Simulation summary

| Formula | Symmetry | System | Functional | Remark | Result |
|---|---|---|---|---|---|
| MoHCp adsorbed on Mo/Si-terminated tetragonal MoSi2(110) | - | - | optB88-vdW//rev-vdW-DF2 | the same calculation in rev-vdW-DF2 missed its lab check | formation energy relative to Mo(s), CH₄(g) and H₂(g) 3.96 eV |
| bare Cu(100) | - | ordered monolayer of the sulfonic acid C12H26O3S (R-SO3H → RSO3* + ½ H2, R = dodecyl) | r2SCAN+rVV10 on rev-vdW-DF2 geometries | not checked against measurements; a small difference, which magnifies errors | incremental reaction energy per added molecule (3.94 → 4.51 nm⁻², negative if exothermic) -3.1 eV; incremental reaction energy per added molecule (4.51 → 5.26 nm⁻², negative if exothermic) -1.3 eV |
| TaC | Fm-3m | randomly placed Cl atoms on C sites, 2.9 per 100 lattice sites, or 6% of the C sites | DFT (PBEsol) | - | root-mean-square displacement of atoms from their ideal lattice positions 0.13 Å; largest principal strain against the perfect crystal at equal volume (in any cell, uncertain by up to 2 points) 0.2 % |
| CC(O)CCO adsorbed on Mo(321) | - | - | rev-vdW-DF2 | - | d(C_ads–Mo_surf), shortest 2.11 Å; d(O_ads–Mo_surf), shortest 2.14 Å; r_max(C–C), adsorbate-internal bonds 1.46 Å; length of the longest C-O bond within the adsorbed species 1.40 Å |
| gas-phase dissociation AsEt3 → AsEt2 + C2H5 | - | - | CCSD(T)//ωB97X-D3(BJ) | not checked against measurements | D_0 2.66 eV |
| neutral Ca atom interacting with a neutral V atom in vacuum | - | lowest electronic state found, relative to the separated-atom limit | scalar-relativistic PBE0 | not checked against measurements | interaction energy at a separation of 0.2 Å 8815.7 eV; interaction energy at a separation of 0.25 Å 5543.5 eV; interaction energy at a separation of 0.3 Å 3633.9 eV; interaction energy at a separation of 0.35 Å 2460.6 eV; interaction energy at a separation of 0.4 Å 1713.9 eV; interaction energy at a separation of 0.45 Å 1233.8 eV |
| Σ99 (771)[1-10] symmetric tilt grain boundary in rock-salt TiN | - | - | DFT (r2SCAN) | a lower structure may exist | nearest-neighbor N-N distance (shortest) 2.76 Å; minimum N-Ti distance 1.97 Å; nearest-neighbor Ti-Ti distance (shortest) 2.69 Å |
| Al(CH3CH(CH2)CH3)2Cp adsorbed on Al-terminated γ-TiAl(110) | - | - | detailed balance with unit sticking on r2SCAN+rVV10//rev-vdW-DF2 | the same calculation in rev-vdW-DF2 missed its lab check on binding energies; some starts fell apart, so it may be short-lived; the slab's lower magnetic state isn't used | desorption rate constant at 200 °C, log10(k/s⁻¹) 10.1; desorption rate constant at 300 °C, log10(k/s⁻¹) 11.7; desorption rate constant at 400 °C, log10(k/s⁻¹) 12.9 |
| methylated amorphous SiO2 (a model of SiOCH), with 2.8 Si-CH3 and 1.4 OH per nm² | - | reaction O-[C4H12NSi]* + Hf(NMe2)4 → O-Hf(NMe2)3* + [C4H12NSi]NMe2 (Hf(NMe2)4 = tetrakis(dimethylamido)hafnium) at a full inhibitor layer of bis(dimethylamino)dimethylsilane (bound by SiMe2(NMe2)2 + H* → SiC4H12N* + C2H7N; 0.7 per nm²), 1.45 nm² cell, gas at 10 Pa | transition-state theory on ωB97M-V//r2SCAN+rVV10 | not checked against measurements; one patch of a glass that a learned potential made; the slab may have a lower form; with estimated vibrations | log10 of the site-normalised net rate (s⁻¹) at 150 °C, parallel reactions not considered -19.4; log10 of the site-normalised net rate (s⁻¹) at 250 °C, parallel reactions not considered -16.8; log10 of the site-normalised net rate (s⁻¹) at 350 °C, parallel reactions not considered -14.9 |
| neutral S atom interacting with a neutral Re atom in vacuum | - | lowest electronic state found, relative to the separated-atom limit | scalar-relativistic r2SCAN | not checked against measurements | interaction energy at a separation of 0.25 Å 11047.5 eV; interaction energy at a separation of 0.3 Å 7040.2 eV; interaction energy at a separation of 0.35 Å 4711.6 eV; interaction energy at a separation of 0.4 Å 3265.7 eV; interaction energy at a separation of 0.45 Å 2305.4 eV; interaction energy at a separation of 0.5 Å 1655.4 eV |
| amorphous phase of In-Ga-Zn-O with 2:2:1 cation stoichiometry | - | O atom (bonded to 1 In and 2 Ga; 2.51 Å from the defect) at interstitial H (charge -1; as H on metal; nearest metals In at 1.8 Å, Ga at 2.7 Å, In at 2.9 Å, Ga at 3.3 Å and Ga at 3.7 Å) | HSE06 on r2SCAN geometries | such values missed their lab check; a learned potential made the glass; usually not the lowest form at this charge; includes a lasting rearrangement of the glass | C_Q(¹⁷O) 5.38 MHz |
| hydroxylated monoclinic ZrO₂(-111) with 4.5 bridging OH nm⁻² | - | MoCl5 adsorbed on a full inhibitor layer of butanethiol (bound by BuSH + OH* → C4H9S* + H2O; 3.0 per nm²), less one molecule per cell,, 1.33 nm² periodic slab model | transition-state theory on rev-vdW-DF2//r2SCAN+rVV10 | not checked against measurements; with estimated vibrations | Arrhenius activation energy for molecular desorption (400 °C) 1.92 eV; 250 °C rate constant for desorption as the intact molecule, as log10(k/s⁻¹) -0.8; 400 °C rate constant for desorption as the intact molecule, as log10(k/s⁻¹) 3.4; 550 °C rate constant for desorption as the intact molecule, as log10(k/s⁻¹) 6.0 |
| cubic C (carbon) | Fd-3m | Co_C, +1 charge state, 1 × 10²⁰ defects per cm³, excluding phonon scattering by free carriers | r2SCAN + T-matrix and Boltzmann transport | this method missed its lab check on dopants that give free carriers | 300 K lattice thermal conductivity with phonon MFPs boundary-limited to 20 nm 63.9 W/mK; 300 K lattice thermal conductivity with phonon MFPs boundary-limited to 100 nm 177 W/mK; 300 K lattice thermal conductivity with phonon MFPs boundary-limited to 1000 nm 348 W/mK |
| antipolar Pbca phase of HfO₂ with 6.25% Ti substitution on the cation sublattice | - | coherent with the (001) plane of the polar phase at -3% biaxial strain, in its own most stable orientation, one SQS supercell (Hf₃₀Ti₂O₆₄) | HSE06 on r2SCAN+rVV10 geometries | not checked against measurements | computed bandgap energy (counting any defect levels) 4.74 eV |
| reaction Rh(acac)(cod)* → Rh(CH3C(O)CHC(CH2)O)(cod)* + H* on Rh(111) precovered with 0.6 acac per nm² | - | 1.57 nm² cell, acac: acetylacetonate, cod: 1,5-cyclooctadiene | harmonic transition-state theory on rev-vdW-DF2 | this method missed its lab check on clean surfaces' barriers; may be too fast, as any rise to the separated fragments isn't counted | 200 °C forward rate constant, log10(k/s⁻¹) 9.4; 300 °C forward rate constant, log10(k/s⁻¹) 10.1; 400 °C forward rate constant, log10(k/s⁻¹) 10.5 |
| cluster of 6 Ru atoms on Si(111) with each top Si atom bonded to one CH₃ | - | most stable configuration found, no reaction with the surface | r2SCAN+rVV10 | this method missed its lab check; rests on an intact structure that is metastable against reacting with the surface | binding energy relative to separate adsorbed clusters of 3 and 3 atoms (positive if bound) 5.72 eV |
| AlN(0001) surface with 3/4 of the topmost Al atoms terminated by NH₂ and the remaining 1/4 by NH₃ | - | Br atom (no bond to the surface; accepting 3 H bonds from N) of reacted HBr (split into Br (with no bond to the surface) and H (on N)), adsorption density 1.00 nm⁻² | r2SCAN ΔSCF on r2SCAN+rVV10 geometries | not checked against measurements; the slab has an unscreened polarization field; other products may be lower | Br 3d5/2 core-level shift with respect to H-bound Br in gaseous HBr -6.20 eV; ΔBE_initial(Br 3d5/2) vs. Br bonded to H in HBr(g) -4.08 eV; final-state relaxation contribution to the Br 3d5/2 chemical shift from bromine bonded to hydrogen in the free HBr molecule -2.12 eV |
| tetragonal Ni₂CaP₂ | I4/mmm | cell and coordinates from the r²SCAN meta-GGA | DFT (PBEsol) | - | a-axis ρ₀λ figure of merit in the constant-mean-free-path approximation 13.8 ×10⁻¹⁶ Ω m²; resistivity–mean free path product for transport along c, constant-λ approximation 9.96 ×10⁻¹⁶ Ω m²; ρλ product (constant mean free path, from the direction-averaged conductivity) 12.2 ×10⁻¹⁶ Ω m² |
| 3-cation-layer unsupported (100) slab of anatase TiO₂ (space group I41/amd) | - | no adsorbates | r2SCAN+rVV10 | not checked against measurements; it may have no barrier to the lower form; these methods wrongly put other TiO2 phases below rutile; only metastable | energy difference ΔE relative to the bulk tetragonal rutile (P42/mnm) phase 774.4 meV per cation |
| bare W(110) | - | reaction Hf(OtBu)4 → Hf(OtBu)3* + OtBu* (Hf(OtBu)4 = tetrakis(tert-butoxo)hafnium) at a full inhibitor layer of butylphosphonic acid (bound by BuPO3H2 → PC4H10O3* + ½ H2; 5.4 per nm²), 1.48 nm² cell, gas at 10 Pa | transition-state theory on r2SCAN+rVV10 | not checked against measurements; a structure isn't fully relaxed; a surface atom is drawn up, over an unknown barrier; from a constrained structure, not a true saddle; the final products' energy is unknown; the top may be a constrained point on the way into the layer; with estimated vibrations | log10 of the site-normalised net rate (s⁻¹) at 150 °C, parallel reactions not considered -112.7; log10 of the site-normalised net rate (s⁻¹) at 250 °C, parallel reactions not considered -92.5; log10 of the site-normalised net rate (s⁻¹) at 350 °C, parallel reactions not considered -78.8 |
| clean Si0.75Ge0.25(001)-2×1 | - | reaction SiH4(g) → SiH3* + H* (dissociative adsorption) at the two atoms of one dimer (bare Si and bare Si), 2.41 nm² cell | transition-state theory on r2SCAN+rVV10 | this method missed its lab check on barriers; one random arrangement of the alloy | log10 of the reaction rate per free site in s⁻¹ from the gas at 1 Torr and 400 °C 3.4; log10 of the reaction rate per free site in s⁻¹ from the gas at 1 Torr and 600 °C 3.3; log10 of the reaction rate per free site in s⁻¹ from the gas at 1 Torr and 800 °C 3.3; log10 of the reaction rate per free site in s⁻¹ from the gas at 1 Torr and 1000 °C 3.4; log10 of the rate constant in s⁻¹ from the adsorbed state at 400 °C 10.1; log10 of the rate constant in s⁻¹ from the adsorbed state at 600 °C 10.6 |
| β-Si3N4(0001) with 6.0 NH2 and 6.0 NH per nm² | - | surface N atom (bonded to 2 H and Si, and to Al of the adsorbate; donating an H bond to N; level with the adsorbate-free surface's top heavy atom; one of 2 alike) beside the adsorbed product of the step N-H* + AlMe3 → N-AlMe2* + CH4, coverage 0.67 per nm² | HSE06 ΔSCF on r2SCAN+rVV10 geometries | its lab check passed, but had no case like this; the product may have lower forms | N 1s core-level binding energy (CLBE, from the surface's pre-adsorption vacuum level, aligned to one measured peak) 402.59 eV; ΔBE(N 1s) vs. the substrate peak 2.15 eV |
| electron-impact ion-pair formation from gas-phase Ni(CO)₃(PH₃) producing Ni(CO)₂(PH₃)⁻ and CO⁺ | - | - | PBE0-D3(BJ)//ωB97X-D3(BJ) | not checked against measurements | thermochemical threshold at 0 K 14.55 eV |
| amorphous Ga2O3 | - | O atom (of a hydroxyl; neighbours Ga at 1.96 Å (which has 4 O), Ga at 2.15 Å (6 O), Ga at 2.25 Å (5 O); H at 0.979 Å; 0.98 Å from the defect) at interstitial H (charge +1; as a hydroxyl; nearest metals Ga at 2.5 Å, Ga at 2.7 Å, Ga at 2.8 Å, Ga at 2.8 Å and Ga at 2.8 Å) | HSE06 ΔSCF on r2SCAN geometries | a learned potential made the glass; without the cell's charged background, about 0.2 eV higher per unit of positive charge | O 1s binding energy relative to the average for oxygen in the defect-free film 1.75 eV |
| m-HfO₂ (110) slab in vacuum (P21/c, 8 cation layers) | - | double-sided HCl adsorption, 3 per side per 38 Å² cell | r2SCAN+rVV10 | not checked against measurements; some molecules are loosely bound and turn easily; sensitive to the arrangement of H | effective co-ordination number of cation layer 1, counting inwards from the face whose vacuum level is higher 6.6; effective co-ordination number of cation layer 2, counting inwards from the face whose vacuum level is higher 6.7; effective co-ordination number of cation layer 3, counting inwards from the face whose vacuum level is higher 6.7; effective co-ordination number of cation layer 4, counting inwards from the face whose vacuum level is higher 6.8; effective co-ordination number of cation layer 5, counting inwards from the face whose vacuum level is higher 6.7; effective co-ordination number of cation layer 6, counting inwards from the face whose vacuum level is higher 6.8 |
| aqueous-phase peracetic acid oxidation of the Ge-Si bond in a GeF₃-SiH₃ cluster representing SiGe | - | with 3 extra water molecules treated explicitly, 1 mol L⁻¹ etchant, oxidation via a multistep mechanism | r2SCAN-D4/SMD//B3LYP-D4 | this method missed its lab check | ΔG of the reactant complex vs. separated reactants (25 °C) 16.4 kJ/mol; Gibbs energy of the first transition state relative to the separated reactants (Si-O forms, Ge-Si breaks and H transfer, 25 °C) 30.2 kJ/mol; G(intermediate) − G(separated reactants) at 25 °C (bond cleaved, no new bond in its place) -49.5 kJ/mol; Gibbs energy of the second transition state relative to the separated reactants (2 Ge-O bonds form, O-O breaks and 2 H transfers, 25 °C) -26.1 kJ/mol; G_rel of the product complex (25 °C, reference: infinitely separated reactants) -457.0 kJ/mol |
| gaseous MoO2Cl(NH2) | - | name: amidochlorodioxomolybdenum | CCSD(T)//ωB97X-D3(BJ) | not checked against measurements | IE_v 10.85 eV; AIE 10.31 eV; EA_v 0.67 eV |
| the reaction Al(CH2CHCH2)Cl2* → Al(CH2CHCH2)Cl* + Cl* on Al/Ni-terminated NiAl(110) | - | - | harmonic transition-state theory on rev-vdW-DF2 | this method missed its lab check on barriers | 200 °C forward rate constant, log10(k/s⁻¹) 9.4; 300 °C forward rate constant, log10(k/s⁻¹) 10.1; 400 °C forward rate constant, log10(k/s⁻¹) 10.5; base-10 logarithm of the per-site reverse rate constant in s⁻¹ at 300 °C and unit coverages 12.3; log10 of the reactive sticking probability at 300 °C 0.0 |
| V_O in a-In-Ga-O (In:Ga = 1:1) | - | structure 8, 180 atoms per cell | HISS | a learned potential made the glass; not checked against measurements | long-range migration barrier from the lowest-energy site, charge state +2 1.75 eV |
| Si3Ge (P-4m2) with As on 6.25% of the Ge sites (7.5×10²⁰ cm⁻³) | - | ordered alloy, periodic array of neutral dopants, at the undoped r2SCAN lattice, no spin-orbit coupling | HSE06 on r2SCAN geometries | not checked against measurements; the sampled k-points may miss some valleys | height of the Fermi level above the conduction band bottom in the undoped crystal with the same free-electron density and a uniform neutralising background 0.409 eV |
| the gas-phase dissociative electron attachment e⁻ + SiF3Cl → SiF3⁻ + Cl | - | - | B2GP-PLYP-D3(BJ)//ωB97X-D3(BJ) | not checked against measurements | thermochemical threshold at 0 K 2.63 eV |
| gas-phase ion-pair formation e⁻ + SnHEt → SnEt⁺ + H⁻ + e⁻ | - | - | r2SCAN-D4//ωB97X-D3(BJ) | not checked against measurements | thermochemical threshold at 0 K 8.65 eV |